Simulation summary

We ran GGA-PBEsol on a nanosheet of In₆TeS₅ and found that its mean electron mass is 0.22 electron masses.

We ran GGA-PBE on Zr₂N₂O (P1) (-4.5% uniaxial deformation along [001]) (remark: doubtful) and found that its mean electron mass is 0.92 electron masses.

When NaAgNb2O6 (R3) (at 2 GPa) is calculated with GLLB-SC (remark: doubtful), the mean electron mass is 1.12 electron masses.

When PbAu₂S₃ (Cc) (+0.5% uniaxial deformation along [010]) is calculated with PBE+D3, the mean electron mass is 0.35 electron masses.

When beta-TiLi₂O₃ ((100) in-plane biaxial strain of +2%) is calculated with GGA-PBEsol (remark: doubtful), the mean electron mass is 1.73 electron masses.

When Al₂YLuO₆ (P4/mmm) is calculated with r²SCAN, the mean electron mass is 0.47 electron masses.

We ran GGA-PBE on Al₂BN₃ (P3m1) (pressure: 4 GPa) (remark: doubtful) and found that its mean electron mass is 0.68 electron masses.

We ran GGA-PBE on LiNaI₆O₁₆ (P4̄) ((100) in-plane biaxial strain of +0.8%) (remark: doubtful) and found that its mean electron mass is 1.22 electron masses.

When Al₂Ga₂AsSb₃ (P4̄m2) is calculated with GGA-PBEsol, the mean electron mass is 0.15 electron masses.

When SrPbTi2O6 (P4/mmm) is calculated with GGA-PBEsol (remark: doubtful), the mean electron mass is 0.62 electron masses.

When InPb₂PO₆ (Pmm2) is calculated with r²SCAN+rVV10, the mean electron mass is 0.32 electron masses.

When Li₂O (Fm3̄m) is calculated with GGA-PBEsol, the mean electron mass is 0.51 electron masses.

We ran DFT-LDA on Cd2HgF6 (Immm) (+1% biaxial strain in the (100) plane) and found that its mean electron mass is 0.34 electron masses.

We ran DFT-LDA on Sn4S7Se (Cm) (+2% uniaxial strain along [001]) and found that its mean electron mass is 0.31 electron masses.

We ran GGA-PBEsol on NbTaScLaO₈ (P2) and found that its mean electron mass is 2.04 electron masses.

When Ag2TaNbO6 (R3) is calculated with GGA-PBEsol, the mean electron mass is 0.60 electron masses.

We ran DFT-LDA on 2H delafossite GaCuO₂ ((112̄0) in-plane biaxial strain of -1%) and found that its mean electron mass is 0.51 electron masses.

When NbTaNa₂O₆ (R3) (pressure: 4 GPa) is calculated with r²SCAN, the mean electron mass is 0.72 electron masses.

We ran r²SCAN on Ga₂SrSe₄ (Cccm) ((010) in-plane biaxial strain of +2.4%) and found that its mean electron mass is 0.41 electron masses.

When AlGaSc₂O₆ (P6̄m2) (-2.25% uniaxial deformation along [11̄00]) is calculated with SCAN, the mean electron mass is 0.58 electron masses.

When SnAs₂S₄ (Pnma) is calculated with GGA-PBE, the mean electron mass is 0.27 electron masses.

When In₂GaBN₄ (P3m1) is calculated with GGA-PBE, the mean electron mass is 0.12 electron masses.

When ordered ZnTe₀.₂₅Se₀.₇₅ (P4̄3m) (pressure: 4 GPa) is calculated with GGA-PBE, the mean electron mass is 0.10 electron masses.

When Sc₄ZnCdO₈ (F4̄3m) is calculated with vdW-DF-cx, the mean electron mass is 0.38 electron masses.